PBEsol+DMFT run on TiCo2NiAl2 (Amm2) finished: maximum dynamically screened moment of a d shell in the paramagnetic state = 0.237 Bohr magnetons, highest instantaneous on-site magnetic moment of the d electrons = 1.591 Bohr magnetons, mass enhancement m*/m = 1.388
PBEsol+DMFT run on NaMnO2 (P2/c) finished: maximum dynamically screened moment of a d shell in the paramagnetic state = 3.888 Bohr magnetons, highest instantaneous on-site magnetic moment of the d electrons = 3.968 Bohr magnetons
PBEsol+DMFT run on MnPtPd2 (P4/mmm) finished: maximum dynamically screened moment of a d shell in the paramagnetic state = 3.961 Bohr magnetons, highest instantaneous on-site magnetic moment of the d electrons = 4.063 Bohr magnetons
PBEsol+DMFT run on Co7Cu (No. 225) finished: maximum dynamically screened moment of a d shell in the paramagnetic state = 0.797 Bohr magnetons, highest instantaneous on-site magnetic moment of the d electrons = 1.604 Bohr magnetons, mass enhancement m*/m = 2.353
PBEsol+DMFT run on CsRbCdFeH6 (No. 156) finished: maximum dynamically screened moment of a d shell in the paramagnetic state = 0.024 Bohr magnetons, highest instantaneous on-site magnetic moment of the d electrons = 1.327 Bohr magnetons
PBEsol+DMFT run on Mo2RhPt (Cmmm) finished: maximum dynamically screened moment of a d shell in the paramagnetic state = 0.116 Bohr magnetons, highest instantaneous on-site magnetic moment of the d electrons = 1.774 Bohr magnetons, mass enhancement m*/m = 1.132
PBEsol+DMFT run on CoPt3 (No. 129) finished: maximum dynamically screened moment of a d shell in the paramagnetic state = 1.306 Bohr magnetons, highest instantaneous on-site magnetic moment of the d electrons = 1.799 Bohr magnetons, mass enhancement m*/m = 2.453
PBEsol+DMFT run on CrGe2F6 (No. 2) finished: maximum dynamically screened moment of a d shell in the paramagnetic state = 3.934 Bohr magnetons, highest instantaneous on-site magnetic moment of the d electrons = 3.958 Bohr magnetons
PBEsol+DMFT run on V2Se5 (No. 11) finished: maximum dynamically screened moment of a d shell in the paramagnetic state = 1.442 Bohr magnetons, highest instantaneous on-site magnetic moment of the d electrons = 2.183 Bohr magnetons
PBEsol+DMFT run on Co3Al2 (R-3m), +0.8% uniaxial strain along [0001] finished: maximum dynamically screened moment of a d shell in the paramagnetic state = 0.537 Bohr magnetons, highest instantaneous on-site magnetic moment of the d electrons = 1.476 Bohr magnetons, mass enhancement m*/m = 1.911
PBEsol+DMFT run on Ti3VC2P2 (No. 164) finished: maximum dynamically screened moment of a d shell in the paramagnetic state = 0.166 Bohr magnetons, highest instantaneous on-site magnetic moment of the d electrons = 1.786 Bohr magnetons, mass enhancement m*/m = 1.129
PBEsol+DMFT run on W2MnTe4Se2 (No. 156) (remark: not the ground state) finished: maximum dynamically screened moment of a d shell in the paramagnetic state = 3.495 Bohr magnetons, highest instantaneous on-site magnetic moment of the d electrons = 3.704 Bohr magnetons